{"formula": "(10-10)-cut slab of B4 (wurtzite, P63mc) AlN with 6 cationic layers and vacuum on both sides", "case": "3×2 cell, bare, doped with 1 Ga for Al per 92 Å² cell, dopants in the second cation layer", "xc": "r2SCAN on r2SCAN+rVV10 geometries", "remark": "not checked against measurements", "solution energy (taking up wurtzite GaN and giving off wurtzite AlN) [eV per Ga]": 0.007, "ΔE_vac(doped) − ΔE_vac(undoped) with ΔE_vac taken as dopant-side face minus far face [eV]": 0.00}
{"formula": "a free-standing (101) film of 6 cation layers cut from tetragonal (P42/nmc) ZrO2", "case": "indexed on a 3.6 × 3.6 × 5.2 Å cell, bare, doped with 2 Ga for Zr and 1 O vacancy per 45 Å² cell, dopants in the second cation layer", "xc": "PBEsol on r2SCAN+rVV10 geometries", "remark": "not checked against measurements", "ΔE_sol per Ga, β-Ga2O3 → m-ZrO2 [eV per Ga]": 0.503, "ΔE_vac(doped) − ΔE_vac(undoped) with ΔE_vac taken as dopant-side face minus far face [eV]": -0.20}